r2SCAN predicts that ScTi3Co2Ni6 in Cm (remark: doubtful: the cells may be in different spin or electronic states, so their differences needn't come from the stated change) has a ΔH_mix relative to ScTi3Co8 (R3m) and ScTi3Ni8 (R3m) of 4.147 meV atom⁻¹.